Calculated properties

HSEsol predicts that CuAgCo<sub>2</sub> in #8 (remark: doubtful: it includes the strain energy of another functional's geometry) has a ΔE vs. P4mm order of -33.19 meV atom⁻¹.
hybrid DFT (HSE06) gives Sc2YAlN4 in Cmm2 a ΔE vs. P4mm order of -31.72 meV atom⁻¹.
DFT (LDA) gives MoWNbTa in #129 (remark: doubtful: it includes the strain energy of another functional's geometry) a ΔE vs. P4mm order of 2.183 meV atom⁻¹.
hybrid DFT (HSE06) predicts that Ga<sub>2</sub>ZnIr<sub>2</sub>Co<sub>2</sub>Fe in #74 (remark: doubtful: it includes the strain energy of another functional's geometry) has a ΔE vs. P4mm order of -26.79 meV atom⁻¹.